DFT results

Crystal & Space group & System & Method & Result \\
\hline
hexagonal close-packed Ti & - & applied [0001]–[1$\bar{1}$00] shear of +5.4% & GFN1-xTB (tight binding) & wavenumber of the lowest-lying optical phonon at the Brillouin zone centre (negative if imaginary) 147.4 cm-1 \\
Mg$_{3}$O$_{4}$Zn & R$\bar{3}$m & - & DFT-PBE & structural energy difference relative to the P21/m form 1.79 meV/atom \\
AlGa$_{3}$N$_{2}$P$_{2}$ & Cmm2 & - & DFT-PBE & volume per atom 16.0 Å³/atom \\
FeCoPdAu & Pmmm & +4.5% shear strain between [001] and [100] & DFT-PBEsol & average distance from each atom to its closest neighbor 2.607 Å; shortest bond length from Co to its first coordination sphere 2.607 Å; distance from Co to its farthest first-shell neighbor 2.727 Å \\
AlGaLa$_{2}$O$_{6}$ & P4/mmm & - & PET-OMat-S (machine-learned potential) & elastic stiffness coefficient c$_{44}$ 119.0 GPa; VRH Poisson's ratio 0.250; v$_{L}$ (polycrystal) 6.974 km/s; transverse sound velocity v$_{t}$ of the polycrystalline aggregate 4.026 km/s; Debye temperature Θ$_{D}$ from the average sound velocity 589.0 K \\
AgCuSn$_{2}$ & P$\bar{3}$m1 & - & PET-OMat-S (machine-learned potential) & volume per atom 21.8 Å³/atom \\
HfO$_{6}$Sr$_{2}$Ti & C2/m & - & optB88-vdW & volume per atom 13.0 Å³/atom \\
TaNb5N6 & Pmm2 & -1% uniaxial strain along [100] & DFT-PBE & strain energy per atom 1.948 meV/atom; uniaxial stress σ (positive in tension) -5.543 GPa \\
O$_{6}$Sn$_{3}$Zr & P4/mmm & - & DFT-PBEsol & volume per atom 13.7 Å³/atom \\
CN$_{2}$SiTi$_{2}$ & P3m1 & - & PET-OMat-S (machine-learned potential) & volume per atom 9.3 Å³/atom \\
Zr10CrSb5 & I422 & - & DFT-PBEsol & computed band gap 0.00 eV \\
Ag$_{3}$Ni$_{3}$Sn$_{2}$ & Pm & uniaxial strain ∥ [100]: +1.6% & DFT-PBEsol & lattice parameter a 5.308 Å; unit-cell parameter b 4.309 Å; c 5.422 Å; volumetric mass density 9.886 g/cc; average distance from each atom to its closest neighbor 2.584 Å; shortest bond length from Ni to its first coordination sphere 2.498 Å \\